Computed values

[HSE06] Ca4 Hf1 N8 Nb3 in R3̄m, O incorporated on the N sublattice (ON) (next to 3 Ca and 3 Nb), 6.25% O doping: density of states within about 0.4 eV of the Fermi level = 0.248 states/eV per atom
[r2SCAN] Ni9 Sc2 V1 in P4/mmm: density of states within about 0.4 eV of the Fermi level = 0.679 states/eV per atom
[r2SCAN] Mo3Ag in Cmmm, neutral Ag vacancy, 36-atom cell: density of states within about 0.4 eV of the Fermi level = 0.669 states/eV per atom
[r2SCAN] Ba1 Zn2 in Imma: density of states within about 0.4 eV of the Fermi level = 0.631 states/eV per atom
[LAK] Ag5 Al7 in P2/m, neutral Ag monovacancy (VAg) (next to 6 Ag and 6 Al), 24-atom supercell: density of states within about 0.4 eV of the Fermi level = 0.338 states/eV per atom
[r2SCAN] Cr2 Pd9 Sc1 in P4/mmm, neutral Pd antisite on the Sc site (PdSc), 48-atom supercell (remark: not the ground state): density of states within about 0.4 eV of the Fermi level = 1.062 states/eV per atom, spin polarisation near the Fermi level = 35.04 %, largest spin moment on one atom = 3.524 μB
[HSE06] Al4 Ni3 Pt1 in I4/mmm, neutral Pt monovacancy (VPt), 32-atom supercell: density of states within about 0.4 eV of the Fermi level = 0.306 states/eV per atom
[r2SCAN] Ca2 Ge3 Pd4 Si1 in P4̄m2: density of states within about 0.4 eV of the Fermi level = 0.430 states/eV per atom